DFT results

crystal; system; method; remark; ¹⁷O NMR quadrupolar coupling parameter C_Q [MHz]
reduced-density amorphous InGaZnO₄ (ρ = 5.24 g cm⁻³); "O atom (bonded to 2 In and 2 Zn; 3.17 Å from the defect) at an O vacancy holding one H (charge -1; as H on metal; the missing O was bonded to 2 Ga and 1 Zn; nearest metals Ga at 1.4 Å, Ga at 1.4 Å, Zn at 1.9 Å, Ga at 3.8 Å and In at 3.8 Å)"; HSE06 on r2SCAN geometries; "such values missed their lab check; a learned potential made the glass; metals trap two of the electrons, and in HSE06 such forms are almost never as stable as charge +1"; 2.50